Simulation summary

1. Ge2Te3 [P-31m], sheet, 2 layers: r2SCAN+rVV10 (remark: doubtful) density of states within about 0.2 eV of the Fermi energy 0.347 states/eV per atom
2. Nb2 O6 Ta1(001) [No. 136], film thickness 8.7 Å: DFT-HSE06 density of states within about 0.2 eV of the Fermi energy 0.307 states/eV per atom